At the DFT-r2SCAN level, W substituting for Al at the Σ3 (112)[1-10] symmetric tilt grain boundary in CsCl-type NiAl (solute coverage 1.24 atoms/nm²) shows a smallest distance between an tungsten atom and any nickel atom of 2.47 Å, a smallest distance between an tungsten atom and any aluminum atom of 2.57 Å and an extra boundary-normal displacement of the grains compared with the clean boundary (positive = expansion) of 0.03 Å.